Simulation summary

HfSiO4 in I41/amd, Co on Hf's site, net spin 3 μB at charge -2 and 2 μB at charge -3 / DD-r2SCAN / generalized coordinate change ΔQ, charge states -2/-3 2.64 amu^½ Å / ΔR_max between charge states -2 and -3 0.26 angstrom
baddeleyite-type hafnium dioxide, vacancy on the O sublattice next to the H interstitial, on the O site with 3 Hf neighbours at a mean 2.08 Å, net spin 0 μB at charge +3 and 1 μB at charge +2 / DD-r2SCAN (remark: one charge is never the lowest (negative U); the pair isn't bound at some charges) / generalized coordinate change ΔQ, charge states +3/+2 3.67 amu^½ Å / ΔR_max between charge states +3 and +2 0.23 angstrom
diamond cubic elemental silicon in Fd-3m, Si interstitial, net spin 0 μB at charge +2 and 1 μB at charge +1 / HISS (remark: one charge is never the lowest (negative U)) / generalized coordinate change ΔQ, charge states +2/+1 3.18 amu^½ Å / ΔR_max between charge states +2 and +1 0.53 angstrom
beta-trisilicon tetranitride, substitutional C on the Si site next to substitutional Ge on the Si site, net spin 1 μB at charge -1 and 0 μB at charge -2 / DD-r2SCAN / generalized coordinate change ΔQ, charge states -1/-2 2.32 amu^½ Å / ΔR_max between charge states -1 and -2 0.40 angstrom
α-Al2O3 in R-3c, Mg on Al's site next to interstitial H, net spin 1 μB at charge -1 and 0 μB at charge -2, in a metastable form at charge -1 / DD-r2SCAN (remark: one charge is never the lowest (negative U); the pair isn't bound at some charges) / generalized coordinate change ΔQ, charge states -1/-2 2.70 amu^½ Å / ΔR_max between charge states -1 and -2 0.31 angstrom
cubic Y2O3 in Ia-3, Al on Y's site, on the Y site with 6 O neighbours at a mean 2.28 Å, net spin 2 μB at charge +2 and 1 μB at charge +1 / DD-r2SCAN / generalized coordinate change ΔQ, charge states +2/+1 2.69 amu^½ Å / ΔR_max between charge states +2 and +1 0.16 angstrom
beta-gallia in C2/m, substitutional Sr on the Ga site, on the Ga site with 6 O neighbours at a mean 2.00 Å, net spin 1 μB at charge +2 and 2 μB at charge +1 / HSE06 (remark: the same atoms are lower as another defect; the spin is unsure; may be a broken-symmetry spin state) / generalized coordinate change ΔQ, charge states +2/+1 2.45 amu^½ Å / ΔR_max between charge states +2 and +1 0.25 angstrom
ordered Hf0.5Zr0.5O2 in Pc, substitutional Sb on the Hf site, net spin 1 μB at charge -2 and 0 μB at charge -3, in a metastable form at charge -3 / DD-r2SCAN (remark: one charge is never the lowest (negative U); the same atoms are lower as another defect) / generalized coordinate change ΔQ, charge states -2/-3 6.04 amu^½ Å / ΔR_max between charge states -2 and -3 0.47 angstrom
monoclinic InGaZnO4 (indium gallium zinc oxide) in P2/m, substitutional N on the O site next to a vacancy on the Zn sublattice, with its cations ordered, on the O site with 2 Ga + 2 Zn neighbours at a mean 1.99 Å, net spin 1 μB at charge +2 and 2 μB at charge +1, in a metastable form at charge +2 / HSE06 (remark: the same atoms are lower as another defect) / generalized coordinate change ΔQ, charge states +2/+1 5.37 amu^½ Å / ΔR_max between charge states +2 and +1 0.41 angstrom
cubic C (carbon) in Fd-3m, substitutional S next to the H interstitial, net spin 1 μB at charge 0 and 0 μB at charge -1 / r²SCAN (remark: one charge would lose its carrier to a band) / generalized coordinate change ΔQ, charge states 0/-1 0.64 amu^½ Å / ΔR_max between charge states 0 and -1 0.09 angstrom
4H-SiC in P63mc, Ga on Si's site next to vanadium (V, which isn't a vacancy) on Si's site, on the hexagonal site of Si and the quasi-cubic site of Si, net spin 0 μB at charge 0 and 1 μB at charge -1 / HISS / generalized coordinate change ΔQ, charge states 0/-1 0.65 amu^½ Å / ΔR_max between charge states 0 and -1 0.07 angstrom
zinc blende gallium(III) arsenide in F-43m, substitutional Te on the As site next to a vacancy on the As sublattice, net spin 1 μB at charge +1 and 0 μB at charge 0 / HSE06 (remark: one charge is never the lowest (negative U)) / generalized coordinate change ΔQ, charge states +1/0 11.30 amu^½ Å / ΔR_max between charge states +1 and 0 0.91 angstrom